DFT results

Compound & Symmetry & System & Theory & Remark & Result & measured \\
\hline
tetragonal Tl$_2$SnFCl$_5$ & I4mm & - & DFT-PBEsol & - & formation energy per atom -1.24 eV atom⁻¹ & - \\
hexagonal NiSn & P6$_3$/mmc & - & DFT (r2SCAN) & - & cell length a 3.945 Å; unit-cell parameter c 5.046 Å; D$_{calc}$ 8.663 g/cc; average nearest-neighbor distance ⟨d$_{NN}$⟩ 2.563 Å; mean nearest-neighbour (NN) distance of nickel for a coordination number of 8 2.583 Å & a = 4.048, c = 5.123 Å (NiAs type, 298 K) \\
W2S3Te & C2/m & sheet, 3 layers & HISS & doubtful & ionization energy 5.82 eV & - \\
tetragonal LaNiGa$_3$ & I$\bar{4}$m2 & (100) slab, 6.3 Å thick & hybrid DFT (HSE06) & doubtful: it includes the strain energy of another functional's geometry & surface energy γ 1.12 J m-2 & - \\
tetragonal CdHgS$_2$ & P$\bar{4}$m2 & (100) slab, 14.5 Å thick & DFT-PBEsol & - & calculated energy band gap 0.75 eV & - \\
tetragonal AgIn$_2$Sn$_2$ & I4mm & neutral indium-site vacancy (V$_{In}$) (next to 4 Ag, 4 In and 4 Sn), 25-atom host supercell, chemical potentials taken from the elemental phases & GAM & doubtful: it includes the strain energy of another functional's geometry & formation energy E$_f$ 0.85 eV & - \\
rhombohedral Mn$_2$AuC & R$\bar{3}$m & (11$\bar{2}$0) slab, 5.8 Å thick & HSE03 & - & calculated energy band gap 0.00 eV & - \\
tetragonal TiO$_2$ & I4/m & - & DD-PBE0 & - & calculated largest E$_g$ near the Fermi energy 3.235 eV; calculated electronic gap between occupied and empty levels 3.235 eV & TiO2 (anatase, I41/amd): band gap = 3.2 eV (bulk) \\
trigonal Pd$_2$In$_3$ & P$\bar{3}$m1 & (11$\bar{2}$0) slab, 4.5 Å thick & DFT-PBEsol & - & surface energy γ 0.97 J m-2 & - \\
tetragonal RhPt$_5$ & P4/mmm & (110) slab, 5.8 Å thick & r²SCAN+SOC & doubtful: it includes the strain energy of another functional's geometry & surface energy γ 2.13 J m-2 & - \\
cubic K$_2$NbSnO$_6$ & Fm$\bar{3}$m & neutral niobium on the tin site (Nb$_{Sn}$), supercell of 40 atoms & r²SCAN+rVV10 & - & DOS within ~0.4 eV of E$_F$ 0.412 states/eV per atom & - \\
B2 VRu & Pm$\bar{3}$m & vanadium-site iron (Fe$_{V}$), dopant: Fe, 6.25% & DFT (r2SCAN) & - & cell length a 2.992 Å; mean dopant–neighbour distance over the 8 closest atoms 2.635 Å; ΔV/V (per-atom volumes) 0.616 % & - \\
CeIrIn5 & P4/mmm & Sn substituting for In (12-fold site), 1 in 20 & DFT-PBEsol & - & cell length a 4.646 Å; unit-cell parameter c 7.425 Å; mean dopant–neighbour distance over the 12 closest atoms 3.256 Å; ΔV/V (per-atom volumes) 0.129 % & - \\
tetragonal FeIr$_3$ & P4/mmm & - & HISS & - & DOS within ~0.4 eV of E$_F$ 0.656 states/eV per atom; highest spin magnetic moment among all atomic sites 3.749 μ_B & - \\
rhombohedral Ca$_4$HfNb$_3$N$_8$ & R$\bar{3}$m & nitrogen-site oxygen (O$_{N}$) (next to 3 Ca and 3 Nb), dopant: O, 12.5% & DFT (r2SCAN) & - & cell length a 6.416 Å; unit-cell parameter c 16.60 Å; mean dopant–neighbour distance over the 6 closest atoms 2.360 Å; ΔV/V (per-atom volumes) 0.236 % & - \\
Sc5CO5 & C2/m & (100) surface, 14.2 Å film & hybrid DFT (HSE06) & - & calculated energy band gap 0.00 eV & - \\
SrGa2Si2 & P-3m1 & (11-20) surface, 4.2 Å film & hybrid DFT (HSE06) & doubtful: it includes the strain energy of another functional's geometry & surface energy γ 0.72 J m-2 & - \\
Sc3Zn2Ga & P-3m1 & (11-20) surface, 7.0 Å film & DFT (LDA) & doubtful: it includes the strain energy of another functional's geometry & surface energy γ 1.51 J m-2 & - \\
tetragonal VRuGa & I4mm & - & DFT (r2SCAN) & - & calculated energy band gap 0.00 eV & - \\
Mn3Si & Fm-3m & Rh substituting for Si, 6.25% Rh & r²SCAN+rVV10 & doubtful: the cells may be in different spin or electronic states, so their differences needn't come from the stated change & DOS within ~0.4 eV of E$_F$ 0.646 states/eV per atom; degree of spin polarisation around E$_F$ 32.01 %; total spin magnetic moment of the cell 111.4 μ_B; highest spin magnetic moment among all atomic sites 3.230 μ_B & - \\
tetragonal PbHg$_3$Se$_4$ & I$\bar{4}$2m & - & DFT-PBEsol & - & elastic Debye temperature θ$_D$ 84.82 K & - \\
trigonal TaTi$_2$C$_3$ & P$\bar{3}$m1 & (11$\bar{2}$0) slab, 9.2 Å thick & hybrid DFT (HSE06) & - & calculated energy band gap 0.00 eV & - \\
trigonal NaCaYF$_6$ & P3 & neutral hydrogen interstitial (H$_{i}$), supercell of 27 atoms & AM05 & - & calculated largest E$_g$ near the Fermi energy 2.810 eV; calculated electronic gap between occupied and empty levels 2.810 eV & - \\
orthorhombic CaTi$_2$IrO$_8$ & Cmmm & neutral oxygen self-interstitial (O$_{i}$), 24-atom host supercell, chemical potentials taken from the elemental phases & DFT-PBEsol & - & formation energy E$_f$ 1.00 eV & - \\